Calculated properties

We ran r2SCAN+rVV10 on a single Co adatom on Zr-substituted Cu(111) (Zr in 1/4 of the top layer) (remark: functionals disagree on its spin; the added element's arrangement is assumed) and found that its shortest distance to an Cu atom at the transition state of the lowest-barrier hop is 2.27 angstrom, its elevation above the unadsorbed surface's outermost atom at the activated state of the easiest hop is 1.43 angstrom, its q_Bader at the saddle point of the easiest hop is -0.35 e and its unsigned Hirshfeld spin moment of the adatom in the transition state for the easiest hop is 1.88 Bohr magnetons.